First-principles data

LiLuC₂N₄ [C2/m] by HSE -> cell volume per atom 12.5 Å^3/atom
Nb₂Zr₃Si₃C [Ama2] by r²SCAN -> net spin moment 0.00 Bohr magnetons per atom
Rh₃PrB₂ [P6/mmm] by GGA-PBEsol -> ρ 9.83 g/cc, DOS(EF) 0.55 per eV per atom
Ga₅Pr₃O₁₂ [Pmc2₁] by r²SCAN (remark: 4f moments left out) -> net spin moment 0.00 Bohr magnetons per atom